Computed values

Formula  Space group  Functional  Remark  Result
AuLa2Si2  C2/m  DFT (r2SCAN)  -  density of states at the Fermi level 0.47 per eV per atom
V2YbRb3O8  P-3m1  DFT (r2SCAN)  -  hole effective mass in the ab plane 9.6 m0
C2H5FeN2O2S  P2_1/c  r²SCAN+rVV10  -  m_e* at 5° from [101] 16 m0; m_e* at 3° from [10−1] 26 m0
ordered Ba0.5Sr0.5Si  Amm2  DFT (r2SCAN)  metallic, and in good metals electrons carry most of the heat  electronic heat conductivity λ_e at 300 K by the Wiedemann–Franz–Lorenz law 14 W/(m K); K/μ 1.49; speed of sound (longitudinal) 4.39 km s⁻¹; transverse sound velocity 2.61 km s⁻¹; mean sound velocity v_m 2.89 km s⁻¹; θ_Debye 278 K; lower limit of lattice thermal conductivity 0.56 W/(m K)
MgCaSrSbAs  Cmc2_1  r²SCAN+rVV10  -  ΔH_f -1.16 eV per atom
Sn2Ni3Ti2  R3m  DFT (r2SCAN)  -  ρλ product along the least favorable axis 26.5 ×10⁻¹⁶ Ω m²
Sn2Ca3  P4_32_12  r²SCAN shifted to the HSE06 gap  -  long-wavelength refractive index 4.58; high-frequency dielectric constant ε_∞ 21.0; n at 589 nm 3.58; Δn(λ → ∞) 0.017; double refraction for 589 nm light 0.609; direct optical absorption onset E_onset at 1 μm⁻¹ 0.81 eV
C17H15NNiO5S  P-1  r²SCAN+rVV10 shifted to the HSE06 gap  -  long-wavelength refractive index 1.76; high-frequency dielectric constant ε_∞ 3.09; n at 589 nm 1.80; Δn(λ → ∞) 0.249; double refraction for 589 nm light 0.276; Abbe no. 26